DFT results

compound; system; theory; remark; result
O_i near SiO2 on polar-face 4H-SiC (model 3); depth 4.6 Å into 4H-SiC measured from interface 1, the (0001) Si face of 4H-SiC facing SiO2, 1 C and 1 Si bonding partners at charge 0, 3 Si at charge -2; HSE06 hybrid DFT; "one site in one model; one charge is only metastable; this method missed its lab check"; "vertical (-1 → 0) level relative to the valence band maximum of 4H-SiC 3.03 eV; E(q = 0, geometry of q = -1) − E(q = 0, relaxed geometry) 0.43 eV; ΔQ (0/-1) 1.0 amu^½ Å"
C interstitial near the Al2O3/4H-SiC(0001) interface; Al2O3/4H-SiC(0001) Si-face interface 1, 3.1 Å into the amorphous Al2O3, neighbours 1 Al, 2 O at q = +2 and 4 Al at q = -4; HSE06 hybrid DFT; "one site in one model; a metastable level; this method missed its lab check"; "vertical (0 → -1) level relative to the valence band maximum of 4H-SiC 3.13 eV; E(q = -1, geometry of q = 0) − E(q = -1, relaxed geometry) 1.28 eV; vertical (-1 → 0) level relative to the valence band maximum of 4H-SiC 0.59 eV; E(q = 0, geometry of q = -1) − E(q = 0, relaxed geometry) 1.26 eV; ΔQ (0/-1) 2.0 amu^½ Å"